Calculated properties

Bi at the coincidence interface between Cu(111) and bilayer graphene, most stable site, one solute atom per 0.66 nm², matched at 12:13 surface cells, rotated by 16.1°, graphene strained by -1.5% and -1.5% by r²SCAN+rVV10 (remark: an idealized interface, with no sites tried inside the graphene) → shortest Bi-Cu distance from the solute 2.66 Å, shortest Bi-C distance from the solute 3.08 Å, Bader charge of the Bi solute 0.15 e, Hirshfeld magnetic moment of the Bi solute 0.00 μB, Voronoi volume of the Bi solute 17.2 Å³